amorphous In-Ga oxide (In:Ga = 1:5), Ga atom (neighbours O at 1.83, 1.83 and 1.88 Å; H at 1.52 Å; nearest metal Ga at 2.78 Å; 1.52 Å from the defect) at interstitial H (charge -1; as H on metal; nearest metals Ga at 1.5 Å, In at 2.3 Å, Ga at 2.3 Å, Ga at 3.5 Å and Ga at 3.5 Å)
functional: HSE06 on r2SCAN geometries
remark: such values missed their lab check; a learned potential made the glass; usually not the lowest form at this charge; includes a lasting rearrangement of the glass; the sign means little, as η is near 1
quadrupole coupling C_Q of ⁷¹Ga: -26.6 MHz
field-gradient asymmetry η: 0.91

zinc-blende BP (space group F-43m), Ca on B's site
functional: r2SCAN with HSE06 band edges
remark: not converged with the cell's size; this method missed its lab check
transition level above valence band (+1/0): 0.92 eV
transition level below conduction band (+1/0): 1.04 eV

Nb (space group Im-3m, No. 229), random distribution of interstitial fluorine, mean over directions with stationary atoms, 6.0 defects for every 100 sites of the host lattice
functional: LDA + Kubo-Greenwood on PBEsol geometries
remark: not checked against measurements
residual resistivity: 33.2 μΩ cm
residual resistivity per defect concentration: 5.5 μΩ cm per % of sites

bond cleavage in adsorbed SiI2N(CH3)2 yielding SiIN(CH3)2* + I* on the Mo/Si termination of tetragonal MoSi2(110)
functional: optB88-vdW//rev-vdW-DF2
remark: the same calculation in rev-vdW-DF2 missed its lab check; an adsorbate has partly split; no saddle was found on the path; the top lies below the separated reactants or products
energy of the proposed path's top above the adsorbed reactant: -0.02 eV

4H-SiC, N–N complex (N_{i}–N_{i}), lowest-energy structure taken separately for each charge
functional: HSE06
remark: not checked against measurements
lowest principal value of the elastic dipole (positive if it expands the crystal) (charge -2, Fermi level at the valence band top): 16.5 eV
middle principal value of the elastic dipole (positive if it expands the crystal) (charge -2, Fermi level at the valence band top): 19.8 eV
highest principal value of the elastic dipole (positive if it expands the crystal) (charge -2, Fermi level at the valence band top): 46.0 eV

amorphous In-Ga-Zn oxide (In:Ga:Zn = 2:3:1), Ga atom (bonded to 4 O; to 5 O without the defect; 2.37 Å from the defect) at an O vacancy (charge +2; the missing O was bonded to 2 In and 2 Ga; nearest metals Ga at 2.1 Å, In at 2.3 Å, Ga at 2.4 Å, In at 2.7 Å and Ga at 3.3 Å)
functional: r2SCAN
remark: not checked against measurements; a learned potential made the glass; without the cell's charged background, about 0.2 eV higher per unit of positive charge; with the core hole its sign may differ
initial-state Ga 1s binding-energy shift (relative to its element's mean in the defect-free film): 0.12 eV
initial-state Ga 1s binding-energy shift (relative to the same atom without the defect): 0.36 eV

monoclinic (P21/c) Hf0.5Zr0.5O2 with La on 6.25% of cation sites and H on 3.12% of anion sites, fully relaxed Hf15Zr15La2O62H2 supercell, one special quasi-random structure
functional: r2SCAN
remark: not checked against measurements
energy relative to the polar Pca21 phase: -27.1 meV per formula unit

SiH3Cl adsorbed on silicon-terminated IrSi(011) (lattice axes b < a < c) with a precoverage of 8.9 Cl per nm², slab cell with a surface area of 1.57 nm²
functional: rev-vdW-DF2
remark: this method missed its lab check on clean surfaces
adsorption energy (negative if bound): -0.26 eV

amorphous In-Ga oxide (In:Ga = 3:1), In atom (bonded to 4 O; 3.21 Å from the defect) at an O vacancy (charge 0; the missing O was bonded to 2 In and 1 Ga; nearest metals In at 1.6 Å, Ga at 1.6 Å, In at 2.3 Å, In at 3.2 Å and Ga at 3.5 Å)
functional: r2SCAN
remark: not checked against measurements; a learned potential made the glass; with the core hole its sign may differ
initial-state In 1s binding-energy shift (relative to its element's mean in the defect-free film): 0.23 eV
initial-state In 1s binding-energy shift (relative to the same atom without the defect): -0.02 eV

breakup of surface-bound (CH3)2NNH2 into adsorbed N(CH3)2 and NH2 fragments on the (0001) face of ruthenium already carrying 5.9 CH3 per square nanometer, slab cell with a surface area of 1.02 nm²
functional: harmonic transition-state theory on rev-vdW-DF2
remark: this method missed its lab check on clean surfaces' barriers; may be too fast, as any rise to the separated fragments isn't counted
log10 of the forward rate constant in s⁻¹ (200 °C): 7.6
log10 of the forward rate constant in s⁻¹ (300 °C): 8.4
log10 of the forward rate constant in s⁻¹ (400 °C): 8.9

elementary step AlCl3* → AlCl2* + Cl* on Al3Ti(110) (Al termination) with CH3CH(CH3)O pre-adsorbed at 3.6 per nm², slab cell with a surface area of 1.4 nm²
functional: harmonic transition-state theory on RPBE//rev-vdW-DF2
remark: the layer rearranges into a higher form than its reference, and a lower one may exist; an adsorbed state may be short-lived; no saddle was found on the path; may be too fast, as any rise to the separated fragments isn't counted; the reactant is unbound in this method, so this means little
log10 of the forward rate constant in s⁻¹ (200 °C): 13.0
log10 of the forward rate constant in s⁻¹ (300 °C): 13.1
log10 of the forward rate constant in s⁻¹ (400 °C): 13.1

HfSiO4 (space group I41/amd), Al on Si's site next to N on O's site, charge +3, spin 1/2, about C1 symmetry, nucleus: Si with 4 O at 1.62 to 1.64 Å, 3.02 Å from the atom with the most spin
functional: r2SCAN on HSE06 geometries
remark: the isotropic part lacks core polarization
isotropic ²⁹Si hyperfine coupling a: -0.15 MHz
axial ²⁹Si hyperfine coupling b (A∥ = a + 2b): -0.48 MHz